Compound & Symmetry & System & Method & Result \\
\hline
LaInS3 & Pnma & - & r²SCAN & volume 23.6 A^3/atom \\
Ba2MgSe2Cl2 & I4/mmm & on the lattice of Ba2MgS2Cl2 & GGA-PBEsol & calculated smallest direct gap 2.350 eV \\
NbCo2Cu & Fm-3m & biaxially strained by -0.75% in the (001) plane & HSE & calculated band gap 0.00 eV \\
YAlSi2O7 & C2 & - & GGA-PBEsol & formation energy per atom -3.10 eV/atom \\
SrPtAl2 & R-3m & - & GGA-PBEsol & Debye characteristic temperature from elastic data 284.7 K \\
Al2SnSi3O11 & P1 & - & r²SCAN+rVV10 & formation energy per atom -2.81 eV/atom \\
Pt2CuAl2 & P3m1 & - & GGA-PBEsol & average DOS within approximately ±0.2 eV of the Fermi level 0.459 states/eV per atom; arithmetic mean of the Voigt and Reuss shear moduli 33.43 GPa; Young's modulus (Voigt–Reuss–Hill average) 93.99 GPa; C11 229.9 GPa; C12 140.4 GPa; C13 119.6 GPa \\
Ba4Zr3O10 & I4/mmm & - & GGA-PBEsol & formation energy per atom -3.30 eV/atom \\